Q: What does PBEsol on HSE06 geometries give for the complex formed by substitutional Mg on the Hf site and an O vacancy defect in HfO2 (hafnium oxide) (space group Pca2_1, No. 29) (charge +1, spin 1/2, on the O site with 3 Hf at a mean 2.10 Å, about C1 symmetry, nucleus: O with 3 Hf at 2.04 to 2.23 Å, 2.56 Å from the atom with the most spin) (remark: this charge is never the stable one; the electron may be partly the host's own)?
A: The isotropic hyperfine interaction with the oxygen-17 nucleus is -9.91 MHz, the anisotropic ¹⁷O hyperfine coupling constant b (A∥ = a + 2b) is -20.1 MHz, the CQ(¹⁷O) is 1.85 MHz and the ∫(ρ↑ − ρ↓) dV over the atom's Voronoi cell is 0.128 electrons.